Computed values

crystal  system  theory  work of adhesion at the interface with Ag(001) calculated with the r2SCAN functional [J m-2]  ratio of work of adhesion to work of cohesion for the interface with Ag(001) (DFT-r2SCAN)  interface energy γ_int with the (001) face of silver from r²SCAN [J m-2]
4H-zinc monosulfide  partner: Ag(001), face: (1 0 0)  DFT-r2SCAN  0.54  0.27  1.10